{"compound": "BiNaSe2", "space_group": "R3m", "method": "GGA-PBEsol", "bulk modulus [GPa]": 38}
{"compound": "Nb3Ta2HfN6", "space_group": "P-6m2", "method": "GGA-PBEsol", "bulk modulus [GPa]": 336}
{"compound": "Pb2SrTe3", "space_group": "P-3m1", "method": "GGA-PBEsol", "bulk modulus [GPa]": 41}
{"compound": "ZnCuAuRh", "space_group": "Pmmm", "method": "GGA-PBEsol", "bulk modulus [GPa]": 184}
{"compound": "AuBaSi", "space_group": "P63/mmc", "method": "GGA-PBEsol", "bulk modulus [GPa]": 63}
{"compound": "ZnCd4Se2Te3", "space_group": "Imm2", "method": "GGA-PBEsol", "bulk modulus [GPa]": 47}
{"compound": "SrRu2As2", "space_group": "I4/mmm", "method": "GGA-PBEsol", "bulk modulus [GPa]": 81}
{"compound": "BaSrZn", "space_group": "F-43m", "method": "PET-MAD-S 1.6 (machine-learned potential)", "bulk modulus [GPa]": 11}
{"compound": "Cu2AgAsO4", "space_group": "Pmn21", "method": "MACE-MPA-0 (machine-learned potential)", "bulk modulus [GPa]": 72}
{"compound": "LaHCl2", "space_group": "R3m", "method": "optB88-vdW", "bulk modulus [GPa]": 30}
{"compound": "BaP2B2O7", "space_group": "R-3m", "method": "PET-OMAD-S (machine-learned potential)", "bulk modulus [GPa]": 107}
{"compound": "Ga2InZr6N3", "space_group": "C2/m", "method": "GGA-PBEsol", "bulk modulus [GPa]": 149}
{"compound": "Ga3InN3Sb", "space_group": "Pm", "method": "PET-OMat-S (machine-learned potential)", "bulk modulus [GPa]": 50}
{"compound": "RhKS2", "space_group": "P-3m1", "method": "GGA-PBEsol", "bulk modulus [GPa]": 72}
{"compound": "CuAuRb2S2", "space_group": "C2/m", "method": "GGA-PBEsol", "bulk modulus [GPa]": 18}
{"compound": "Ga3CuSr2", "space_group": "P-6m2", "method": "SevenNet-0 (machine-learned potential)", "bulk modulus [GPa]": 35}
{"compound": "Sc2MgB6", "space_group": "P6/mmm", "method": "GGA-PBEsol", "bulk modulus [GPa]": 184}
{"compound": "BAl4N2As3", "space_group": "I-4m2", "method": "PET-OMAD-S (machine-learned potential)", "bulk modulus [GPa]": 114}
{"compound": "CdSnS2", "space_group": "P-3m1", "method": "GGA-PBEsol", "bulk modulus [GPa]": 70}
{"compound": "AuCu2Zn", "space_group": "I-4m2", "method": "GGA-PBEsol", "bulk modulus [GPa]": 156}
{"compound": "TiHfSi2C4", "space_group": "P3m1", "method": "PET-MAD-S 1.6+D3(BJ) (machine-learned potential)", "remark": "doubtful: the cell is unstable against strain in DFT", "bulk modulus [GPa]": 175}
{"compound": "Zn2Cd3STe4", "space_group": "Cm", "method": "PET-MAD-S 1.6 (machine-learned potential)", "bulk modulus [GPa]": 44}
{"compound": "TaZrSi", "space_group": "Imma", "method": "PET-OMAD-S (machine-learned potential)", "bulk modulus [GPa]": 149}
{"compound": "InLaMgSr", "space_group": "P4mm", "method": "GGA-PBEsol", "bulk modulus [GPa]": 33}